Crystal & Case & Functional & Remark & Result \\
\hline
bare α-Al$_2$O$_3$ (0001) substrate & Si atom (in C2H6ClSi; bonded to 2 C and Cl, and to O of the surface) of reacted SiMe2Cl2 (split into C2H6ClSi (on O) and Cl (on Al)), coverage = 0.73/nm2 & r²SCAN ΔSCF on r²SCAN+rVV10 geometries & not checked against measurements; other products may be lower & core-level Si 2p3/2 binding-energy shift (relative to Si bonded to 2 C and 2 Cl in gaseous SiMe2Cl2) -1.21 eV; initial-state part of the Si 2p3/2 shift (relative to Si bonded to 2 C and 2 Cl in gaseous SiMe2Cl2) -0.35 eV; final-state (screening) part of the Si 2p3/2 shift (relative to Si bonded to 2 C and 2 Cl in gaseous SiMe2Cl2) -0.86 eV \\
dehydrated a-SiO$_2$ surface carrying free OH groups (1.4 per nm²) alongside strained, exposed Si atoms & Si atom (in C2H8NSi; bonded to 2 H and N, and to O of the surface) of reacted SiH3(NMe2) (split into C2H8NSi (on O) and H (on Si)), coverage = 0.69/nm2 & PBEsol ΔSCF on r²SCAN+rVV10 geometries & not checked against measurements; one small patch, and a learned potential made the glass; the surface is metastable, as it has a lower form; other products may be lower & core-level Si 2p3/2 binding-energy shift (relative to Si bonded to 3 H and N in gaseous SiH3(NMe2)) 0.50 eV \\